DFT results

Formula & Space group & System & Theory & Remark & Result \\
\hline
splitting of chemisorbed CH3CCH3 into adsorbed CH3CCH2 and a hydrogen adatom on Al-terminated Al3Ti(110) & - & - & harmonic transition-state theory on rev-vdW-DF2 & this method missed its lab check on barriers & lg(k_fwd/s⁻¹) at 200 °C 1.5; lg(k_fwd/s⁻¹) at 300 °C 3.5; lg(k_fwd/s⁻¹) at 400 °C 4.9; common logarithm of the rate constant of the back reaction in s⁻¹ per site, at 300 °C and unit coverages 5.2 \\
4H-SiC & P63mc & As on Si's site next to Mg on Si's site, 4H polytype, charge +1, Cs symmetry, local vibrational mode: the 2nd highest of 4, mostly of atoms other than the defect's Mg, in a phonon gap & r²SCAN & its lab check passed, but had no case like this & ²⁴Mg → ²⁶Mg isotope shift of the harmonic frequency (defect Mg atom substituted) -1.2 1/cm; isotopic shift Δω in the harmonic approximation (¹³C relative to ¹²C at a site 2.09 Å from the Mg of the defect) -13.8 1/cm \\
gaseous RhCp(C4H6) & - & name: (butadiene)(cyclopentadienyl)rhodium & ωB97X-D3(BJ) & - & Hirshfeld charge q(Rh) 0.34 e; Hirshfeld fragment charge of Cp -0.13 e; Hirshfeld charge on the butadiene ligand -0.20 e \\
decomposition of chemisorbed or physisorbed AlHI2 to surface-bound AlHI and I on Al/Rh-terminated RhAl(110) & - & - & RPBE//rev-vdW-DF2 & a bond is so stretched that an adsorbate may be little more than its pieces & forward activation barrier from the adsorbed reactant 0.10 eV \\